DFT results

potassium chromium chloride (KCrCl3) (#9) | r2SCAN+U+rVV10 | net moment 0.00 μB/atom
LuScSi2O7 (#5) | DFT (r2SCAN) | net moment 0.00 μB/atom
AuAl2 (purple gold) (#140) | DFT (r2SCAN) | net moment 0.00 μB/atom
Y3SbSe6 (#11) | r2SCAN+D4 | net moment 0.00 μB/atom